{"formula": "AlLaMgY", "sg": "P42/mmc, No. 131", "xc": "HSE03", "remark": "doubtful: it includes the strain energy of another functional's geometry", "energy relative to the F-43m order [meV/atom]": 20.43}
{"formula": "LiMgPdSn", "sg": "P4/nmm, No. 129", "xc": "rev-vdW-DF2", "remark": "doubtful: it includes the strain energy of another functional's geometry", "energy relative to the F-43m order [meV/atom]": 34.33}